First-principles data

the reaction ReO3(NH2)(g) + e⁻ → ReO2(NH2)⁺(g) + O(g) + 2e⁻ was studied in ωB97M-V//ωB97X-D3(BJ) (remark: not checked against measurements), where its Eth (thermochemical, 0 K) equals 14.67 eV.

a Si dangling bond (backed by three O) near the interface of nitrided SiO2 on Si0.75Ge0.25(110) strained to Si (6.1 Å into the amorphous SiO2 from interface 1) was studied in HSE06 (remark: one site in one model; this method missed its lab check), where its total mass-weighted displacement, +1/0 equals 3.7 amu^½ Å.

Within r2SCAN, an O atom (neighbours Zn at 1.92 Å (which has 4 O), In at 2.03 Å (6 O), In at 2.13 Å (6 O); 3.4 Å from the defect) at an O vacancy (charge 0; the missing O was bonded to 2 In and 2 Zn; nearest metals In at 1.3 Å, In at 1.8 Å, Zn at 2.3 Å, Zn at 2.7 Å and Ga at 3.5 Å) in In-Ga-Zn oxide (amorphous, 2:1:1 metal atomic ratio) (remark: not checked against measurements; a learned potential made the glass; includes a lasting rearrangement of the glass; with the core hole its sign may differ) is found to have an initial-state O 1s core-level binding energy shift relative to the O average in the defect-free film of -0.71 eV and a change in the atom's initial-state O 1s binding energy on introducing the defect of -0.51 eV.

the reaction Al(CH3CH(CH2)CH3)3Br* → Al(CH3CH(CH2)CH3)3* + Br* on Al-terminated γ-TiAl(110) was studied in harmonic transition-state theory on RPBE//rev-vdW-DF2 (remark: only an estimate, as no saddle converged), where its log10 of the forward rate constant in s⁻¹ at 200 °C equals 7.9, its log10 of the forward rate constant in s⁻¹ at 300 °C equals 8.8, its log10 of the forward rate constant in s⁻¹ at 400 °C equals 9.4 and its log10(k_rev/s⁻¹) at 300 °C, per site at unit coverages equals 13.1.

MoO2Cl2 adsorbed on a full inhibitor layer of hexanethiol (bound by HexSH → C6H13S* + ½ H2; 5.6 per nm²) on clean TiN(100) (simulation cell cross-section 1.78 nm²) was studied in optB88-vdW//r2SCAN+rVV10 (remark: not checked against measurements; its electronic state is in doubt), where its molecular E_ads, negative for exothermic adsorption equals -0.44 eV.

the gas-phase reaction MoOF4 + Si(NH2)(OSiH3)3 → MoO(NHSi(OSiH3)3)F3 + HF (second reactant: a molecular model of an amino group on oxide; surface modeled: silicon oxynitride) was studied in transition-state theory with Eckart tunneling on ωB97M-V//ωB97X-D3(BJ) (remark: not checked against measurements), where its common logarithm of the limiting high-pressure reaction probability per collision at 100 °C equals -9.4, its common logarithm of the limiting high-pressure reaction probability per collision at 200 °C equals -8.8, its common logarithm of the limiting high-pressure reaction probability per collision at 300 °C equals -8.4 and its common logarithm of the limiting high-pressure reaction probability per collision at 400 °C equals -8.1.

a free-standing (101) slab of polar orthorhombic (Pca21) ZrO2 with 8 cation layers (polarization along c, HCl adsorbed on both sides, 3 per side per 37 Å² surface cell) was studied in r2SCAN+rVV10 (remark: not checked against measurements; it may have no barrier to the lower form; only metastable), where its CN_eff (cation layer 1 from the polarization's positive face) equals 6.2, its CN_eff (cation layer 2 from the polarization's positive face) equals 6.5, its CN_eff (cation layer 3 from the polarization's positive face) equals 6.3, its CN_eff (cation layer 4 from the polarization's positive face) equals 6.4, its CN_eff (cation layer 5 from the polarization's positive face) equals 6.6 and its CN_eff (cation layer 6 from the polarization's positive face) equals 6.2.

Heusler Zn2AuAg (r2SCAN lattice parameters and atomic positions) was studied in PBEsol + Boltzmann transport with a constant relaxation time (remark: the same calculation in r2SCAN missed its lab check on Hall coefficients for a constant mean free path), where its ordinary Hall coefficient R0 in the weak-field limit at 295 K (negative for electron-like carriers) equals 0.452 ×10⁻¹⁰ m³/C.